Calculated properties

Crystal & Case & Method & Remark & Result \\
\hline
amorphous In-Ga-O with In:Ga = 3:1 & O atom (bonded to 4 In at 2.09 to 2.25 Å) (the lower in coupling of 2 such), no defects, quench #8 & r2SCAN meta-GGA & such values missed their lab check; a learned potential made the glass & C_Q(¹⁷O) -1.68 MHz; η (EFG) 0.73 \\
gas-phase dissociation MnCp(CO)(NCMe) → MnCp(NCMe) + CO & NCMe: acetonitrile & B2GP-PLYP-D3(BJ)//ωB97X-D3(BJ) & not checked against measurements; a ground state's spin is unsure; spin-contaminated & bond dissociation energy (BDE) at 0 K 0.22 eV \\
molecular O₂ interstitial defect in low-density a-InGaZnO₄ (4.75 g/cc) & - & HSE06 hybrid DFT & a learned potential made the glass; not checked against measurements, and a related check on crystals missed & standard deviation among sites neighboring voids of the 0/-2 charge-state transition level 0.18 eV; standard deviation among sites neighboring voids of the 0/-1 charge-state transition level 0.26 eV; standard deviation among sites neighboring voids of the -1/-2 charge-state transition level 0.20 eV \\
gaseous AsMe2(OiPr) & name: isopropoxydimethylarsine & binary-encounter-Bethe (BEB) theory on Hartree-Fock orbitals with an ωB97M-V threshold & not checked against measurements & kiz (Maxwellian, Te = 2 eV) 4.7e-16 m³/s; kiz (Maxwellian, Te = 3 eV) 3.6e-15 m³/s; kiz (Maxwellian, Te = 5 eV) 2.3e-14 m³/s; kiz (Maxwellian, Te = 10 eV) 1.2e-13 m³/s \\
reaction of adsorbed Mo(NH)I₂ to form adsorbed Mo(HI)NI at the molybdenum/nitrogen-terminated (001) face of beta-phase Mo₂N & - & harmonic transition-state theory on RPBE//rev-vdW-DF2 & the path's real top is probably higher; only an estimate, as no saddle converged & log10 kb(300 °C) in s⁻¹, backward reaction 11.5 \\
step from cyclo[CCH₂CH₂CCHCH₂CHCH]* and O* (initial state) to cyclo[CCCH₂CH₂CCHCH₂CH]* and OH* (final state) on the Ir(100) facet & - & optB88-vdW//rev-vdW-DF2 & the same calculation in rev-vdW-DF2 missed its lab check & ΔE‡ from the separately adsorbed reactants 0.80 eV \\
cubic TaN(100) from a bare start, with 1.3 N per nm² substituted, each by 2 O & lateral cell area of 0.77 nm² & RPBE//r2SCAN+rVV10 & a rebuilt layer, which a real surface needn't reach; r2SCAN+rVV10's magnetism here may be an artefact; the starting surface has a lower form & work function 3.70 eV; work function change upon surface modification 0.76 eV \\
gaseous Mg(EtCp)(OH) & name: (ethylcyclopentadienyl)(hydroxo)magnesium & G0W0@ωB97X-D3(BJ)//ωB97X-D3(BJ) & not checked against measurements & vertical ionization energy from occupied level 2 (counted from the HOMO, degenerate levels as one) 8.8 eV; vertical ionization energy from occupied level 3 (counted from the HOMO, degenerate levels as one) 10.5 eV; vertical ionization energy from occupied level 4 (counted from the HOMO, degenerate levels as one) 12.3 eV; vertical ionization energy from occupied level 5 (counted from the HOMO, degenerate levels as one) 12.9 eV; vertical ionization energy from occupied level 6 (counted from the HOMO, degenerate levels as one) 13.4 eV; vertical ionization energy from occupied level 7 (counted from the HOMO, degenerate levels as one) 13.7 eV \\